## gaseous RuCpCl(CO)2⁻, doublet, anion of: dicarbonylchloro(cyclopentadienyl)ruthenium
ωB97X-D3(BJ) results
Cl-Ru-Cp angle: 109 degrees